Calculated properties

Crystal & Space group & System & Functional & Result & expt. \\
\hline
monoclinic ordered ZnS$_{0.25}$Se$_{0.75}$ & Cm & - & HSE06 & calculated band gap E$_g$ 2.54 eV & - \\
rhombohedral Ca$_2$PtSe & R$\bar{3}$m & - & PET-OMat-S+D3(BJ) (machine-learned potential) & bulk modulus B$_0$ 52 GPa & - \\
hexagonal CuSc$_3$Si$_2$Zn$_3$ & P$\bar{6}$2m & - & PET-MAD-S 1.6 (machine-learned potential) & average volume per atom 16.2 Å3/atom & - \\
CsAuTeSe2 & C2/c & - & OFR2 & harmonic mean of the directional hole effective masses 0.521 m₀ & - \\
cubic CuLa$_2$Pd & Fm$\bar{3}$m & - & r²SCAN & heat of formation -0.44 eV per atom & - \\
tetragonal CsFH$_2$Sr & P4/mmm & - & GGA-PBEsol & average volume per atom 21.8 Å3/atom & - \\
orthorhombic O$_5$Ta$_2$ & Cmmm & at a pressure of 3 GPa & r²SCAN & calculated band gap E$_g$ 2.67 eV & O5Ta2 (phase not stated): band gap = 4.0 eV (n-type) \\
rhombohedral Se$_3$Y$_2$ & R$\bar{3}$c & - & GGA-PBEsol & bulk modulus B$_0$ 64 GPa & - \\